Calculated properties

Mg₄RhCu (I422, tetragonal), (100) surface plane, 6.3 Å film | rMS-RPBEl | density of states within about 0.2 eV of the Fermi energy: 0.425 states/eV per atom
VSn (I4/mmm, tetragonal) | PBEsol | density of states within about 0.2 eV of the Fermi energy: 0.742 states/eV per atom | mean Fermi velocity ⟨v_F⟩: 3.092 10⁵ m/s
Zr₄ZnIn (C2/m, monoclinic), (010) surface plane, 7.8 Å film | PBEsol | density of states within about 0.2 eV of the Fermi energy: 1.014 states/eV per atom
Ti2TaBi (P4/mmm), (110) surface, 12.3 Å film | HISS | density of states within about 0.2 eV of the Fermi energy: 0.424 states/eV per atom
TaNbW₂ (Fm3̄m, cubic) | r²SCAN+SOC | density of states within about 0.2 eV of the Fermi energy: 0.710 states/eV per atom | mean Fermi velocity ⟨v_F⟩: 6.647 10⁵ m/s
CuIn3 (P21/m) | optPBE-vdW | density of states within about 0.2 eV of the Fermi energy: 0.381 states/eV per atom
VCrRuGa (F4̄3m, cubic), (110) surface plane, 4.2 Å film | r²SCAN (remark: doubtful) | density of states within about 0.2 eV of the Fermi energy: 0.585 states/eV per atom | spin polarisation near the Fermi level: -17.62 % | largest local magnetic moment (spin contribution): 3.293 μ_B
CdSn₄Te₅ (I4, tetragonal) | PBEsol | density of states within about 0.2 eV of the Fermi energy: 0.129 states/eV per atom
TaNbSn (I4mm, tetragonal) | PBEsol | density of states within about 0.2 eV of the Fermi energy: 0.482 states/eV per atom | mean Fermi velocity ⟨v_F⟩: 4.593 10⁵ m/s
Fe₄Pt₃Pd₂ (C2/m, monoclinic), (001) surface plane, 7.7 Å film | HSE06 | density of states within about 0.2 eV of the Fermi energy: 0.379 states/eV per atom | spin polarisation near the Fermi level: -32.01 % | largest local magnetic moment (spin contribution): 3.711 μ_B
Ru₃Pt₂Ni (Cm, monoclinic), (010) surface plane, 4.1 Å film | HSE03 | density of states within about 0.2 eV of the Fermi energy: 0.592 states/eV per atom | spin polarisation near the Fermi level: 16.50 % | largest local magnetic moment (spin contribution): 1.318 μ_B
PtNiO2 (R-3m), (11-20) surface, 5.7 Å film | HSE06 (remark: not the ground state) | density of states within about 0.2 eV of the Fermi energy: 0.117 states/eV per atom | spin polarisation near the Fermi level: 98.62 % | largest local magnetic moment (spin contribution): 1.521 μ_B
RhCo₄ (R3̄m, rhombohedral) | r²SCAN | density of states within about 0.2 eV of the Fermi energy: 0.873 states/eV per atom | spin polarisation near the Fermi level: -68.15 % | largest local magnetic moment (spin contribution): 1.973 μ_B
CuSn₄ (P4/nbm, tetragonal), (101) surface plane, 6.4 Å film | r²SCAN | density of states within about 0.2 eV of the Fermi energy: 0.423 states/eV per atom
HfTiInN (P-3m1), (11-20) surface, 7.9 Å film | BEEF-vdW (remark: doubtful) | density of states within about 0.2 eV of the Fermi energy: 0.625 states/eV per atom
TaSn₄S₅Se₅ (Cm, monoclinic), free-standing 2D crystal, 2 layers | LDA | density of states within about 0.2 eV of the Fermi energy: 0.119 states/eV per atom
V4Rh4Co (I4/mmm), (001) surface, 3.6 Å film | HSE06 | density of states within about 0.2 eV of the Fermi energy: 0.909 states/eV per atom
LaAuSTe (R3̄m, rhombohedral) | LDA (VWN) | density of states within about 0.2 eV of the Fermi energy: 0.030 states/eV per atom
YbPb (P4/mmm), (110) surface, 10.0 Å film | r²SCAN+SOC (remark: doubtful) | density of states within about 0.2 eV of the Fermi energy: 3.581 states/eV per atom
SrNi₂Si (Pmmn, orthorhombic) | r²SCAN+rVV10 | density of states within about 0.2 eV of the Fermi energy: 0.362 states/eV per atom
NaNiO₂ (Pmmn, orthorhombic), (010) surface plane, 11.3 Å film | r²SCAN | density of states within about 0.2 eV of the Fermi energy: 0.244 states/eV per atom
Ba₂AgO₄ (I4/mmm, tetragonal), (001) surface plane, 19.3 Å film | LDA | density of states within about 0.2 eV of the Fermi energy: 0.555 states/eV per atom
FeIr₂Pt (I4̄m2, tetragonal), (100) surface plane, 7.6 Å film | r²SCAN | density of states within about 0.2 eV of the Fermi energy: 0.826 states/eV per atom | spin polarisation near the Fermi level: -9.02 % | largest local magnetic moment (spin contribution): 3.304 μ_B
AgCu₂Al (Pmmn, orthorhombic), (100) surface plane, 6.4 Å film | PBEsol (remark: doubtful) | density of states within about 0.2 eV of the Fermi energy: 0.440 states/eV per atom